Computed values

HCl-covered hydroxylated α-Al₂O₃(0001) (bridging OH 15.3 nm⁻², HCl 2.9 nm⁻²), removal of one surface atom as H2O(g), 1.37 nm² cell by r²SCAN+rVV10 (remark: not checked against measurements; an upper bound) → E_removal (easiest site found, any ligands from the surface) 1.36 eV
O at an interstitial site in amorphous In-Ga-Zn oxide (In:Ga:Zn = 1:1:2 at. ratio), at a site where it rests at charge 0 as a peroxide ion, with O bonded to Ga at 1.94 Å, Zn at 1.98 Å, Zn at 2.24 Å, and O bonded to Zn at 2.09 Å, Zn at 2.22 Å by r2SCAN meta-GGA (remark: a learned potential made the glass; not checked against measurements, and a related check on crystals missed; a single hole may be bound too weakly; one site in one model) → charge-state transition level (1-/0) under the CBM 0.95 eV, charge-state transition level (2-/1-) under the CBM 0.92 eV, charge-state transition level (1-/0) referenced to the VBM 0.41 eV, charge-state transition level (2-/1-) referenced to the VBM 0.44 eV
Pd2Al3 (P-3m1), 0.2 at.% excess Al by RPBE + transition-state theory with r²SCAN vibrations (remark: the same calculation in r2SCAN missed its lab check on diffusion in compounds; a lower path may exist) → activation energy for net-transport (non-tracer) diffusion of Al along the c axis at 300 °C 0.75 eV, base-10 logarithm of the net-transport diffusion coefficient of aluminum along [001], as distinct from its tracer value, in cm²/s at 100 °C -12.5, base-10 logarithm of the net-transport diffusion coefficient of aluminum along [001], as distinct from its tracer value, in cm²/s at 300 °C -8.9, base-10 logarithm of the net-transport diffusion coefficient of aluminum along [001], as distinct from its tracer value, in cm²/s at 400 °C -8.0
amorphous InGaZnO4 (cooled at 270 K/ps), O atom (bonded to 2 Ga and 1 Zn; to 1 In, 2 Ga and 1 Zn without the defect; 3.44 Å from the defect) at interstitial H (charge -1; as a hydroxyl; nearest metals Ga at 2.5 Å, Zn at 2.6 Å, Zn at 2.7 Å, In at 2.7 Å and Zn at 2.8 Å) by r2SCAN meta-GGA (remark: such values missed their lab check; a learned potential made the glass; it may ionize in a larger cell; metals trap two of the electrons, and in HSE06 such forms are almost never as stable as charge +1; includes a lasting rearrangement of the glass) → ¹⁷O quadrupolar coupling constant C_Q 3.39 MHz, asymmetry ηQ of the quadrupole coupling tensor 0.40
CCC surface species on an MoSi₂(112) slab (tetragonal, Si-terminated) by r²SCAN+rVV10//rev-vdW-DF2 (remark: the same calculation in rev-vdW-DF2 missed its lab check; the surface itself rearranges) → E_f (vs. CH₄(g), H₂(g)) 5.63 eV
amorphous Si₃N₄ with surface densities of 4.3 NH₂ and 4.3 NH per nm², reaction N-H* + Hf(NEtMe)4 → N-Hf(NEtMe)3* + HNEtMe (Hf(NEtMe)4 = tetrakis(ethylmethylamido)hafnium) at a full inhibitor layer of acetylacetone (enol) (bound by Hacac + NH2* → C5H7O2* + NH3; 3.4 per nm²), less one molecule per cell,, 1.16 nm² cell by rev-vdW-DF2//r²SCAN+rVV10 (remark: not checked against measurements; crowded by its periodic images; from a constrained structure, not a true saddle; its edge-sharing tetrahedra may be unusually reactive; one patch of a glass that a learned potential made; the slab has a lower form) → ΔE‡ (from the adsorbed state) 2.68 eV
Si (Fd-3m), V on Si's site at the Lomer edge dislocation, Burgers vector 1/2⟨110⟩, line along ⟨110⟩, glide plane (001), core structure: 5/7 ring, one defect per 15.4 Å of line by HSE06 on r²SCAN geometries (remark: not checked against measurements; the crystal between the cell's cores is strongly sheared) → equilibrium charge state q at the dislocation core for EF = E_VBM + Eg/2 -1 e, equilibrium charge state q in the bulk for EF = E_VBM + Eg/2 -1 e, bulk defect level (0/-1) above Ev 0.23 eV
m-ZrO₂(-111) hydroxylated with 4.5 bridging OH nm⁻², reaction O-[C3H9Si]* + MoO2Cl2 → O-MoO2Cl* + [C3H9Si]Cl at a full inhibitor layer of (dimethylamino)trimethylsilane (bound by SiMe3(NMe2) + H* → SiC3H9* + C2H7N; 3.0 per nm²), 1.33 nm² cell by rev-vdW-DF2//r²SCAN+rVV10 (remark: not checked against measurements; the top may be a constrained point on the way into the layer) → saddle-point energy relative to the isolated reactants 0.86 eV
gas-phase dissociative ionization e⁻ + In(NMe2) → In + NMe2⁺ + 2 e⁻ by CCSD(T)//ωB97X-D3(BJ) (remark: not checked against measurements; a ground state's spin is unsure; the ion is taken intact, though it has a lower isomer) → minimum energy thermochemically required for the reaction at 0 K 11.47 eV
gaseous PH2(SiH3), name: (silyl)phosphine by PBE0-D3(BJ)//ωB97X-D3(BJ) (remark: not checked against measurements; the ion is at best metastable) → electron affinity (adiabatic) -0.48 eV, vertical detachment energy of the anion 0.71 eV
amorphous oxide of In and Ga in the atomic ratio 2:1, In atom (bonded to 6 O; 3.26 Å from the defect) at an O vacancy (charge +2; the missing O was bonded to 1 In and 2 Ga; nearest metals Ga at 2.1 Å, In at 2.4 Å, Ga at 2.6 Å, In at 3.3 Å and In at 3.3 Å) by r2SCAN meta-GGA (remark: such values missed their lab check, which had only other elements; a learned potential made the glass) → ¹¹⁵In NMR quadrupolar coupling parameter C_Q 224 MHz, asymmetry ηQ of the quadrupole coupling tensor 0.34
atomic H adlayer on Si-terminated C49-TiSi₂(021) (a < c < b), 1.36 nm² cell by rev-vdW-DF2 → work function Φ at 11.1 nm⁻² 4.53 eV, average Bader charge per adsorbate at a coverage of 11.1 nm⁻² -0.62 e, work function Φ at 13.3 nm⁻² 4.53 eV, average Bader charge per adsorbate at a coverage of 13.3 nm⁻² -0.61 e, work function Φ at 14.7 nm⁻² 4.50 eV, average Bader charge per adsorbate at a coverage of 14.7 nm⁻² -0.61 e
second intermediate along the pathway by which H₃PO₄ breaks the Ga–As bond of Ga(OH)₂(H₂O)-AsH₂ (a cluster representing GaAs) in water, 4 further explicit waters, etchant at 1 mol/L, a path on which the metal first binds the new group; at this point: with the bond whole and a new group other than water on the metal by B3LYP-D4/C-PCM → length of the Ga–As bond to the leaving group 2.477 Å
the fcc Cu(111) / CrB-type HfAl(001) junction, listed from the bottom up, matched at 19:6 surface cells, strained by up to 1.7%, each crystal's close-packed rows turned from the last one's by 10° by r²SCAN + Landauer transport (remark: this method missed its lab check on sharp joins of pure metals; an idealized interface) → RA product 2.33 fΩ m², R̄ (incident from bottom Cu) 77.3 %, average reflection probability of electrons arriving from the overlying HfAl 40.2 %, G/A (Landauer) 0.2526 ×10¹⁵ S/m²
the reaction Ir(cod)* + O* → Ir(cyclo[CCH2CH2CHCHCH2CH2CH])* + OH* on Ir(211), cod: 1,5-cyclooctadiene by optB88-vdW//rev-vdW-DF2 (remark: this method puts whole depositions too far uphill) → reaction energy for separately adsorbed reactants and products -0.27 eV
asymmetric 25.3° tilt grain boundary about [0001], (1 -1 0 0)/(7 -4 -3 0) in hcp Ru by r2SCAN meta-GGA → ΔV/A 0.33 Å, minimum Ru-Ru internuclear distance 2.22 Å